amorphous HfO2 with 6.7 OH/nm², reaction [C4H9S]* + ZrCp(NMe2)3 → NMe2* + [C4H9S]Zr(C5H5)(NMe2)2 (ZrCp(NMe2)3 = (cyclopentadienyl)tris(dimethylamido)zirconium) at a full inhibitor layer of butanethiol (bound by BuSH + OH* → C4H9S* + H2O; 3.3 per nm²), in-plane cell area 1.19 nm² / HSE06-D3(BJ)//r2SCAN+rVV10 (remark: not checked against measurements; one patch of a glass that a learned potential made) / energy of the adsorbed products relative to the separated reactants: -0.50 eV / ΔE, separated reactants → separated products: 0.35 eV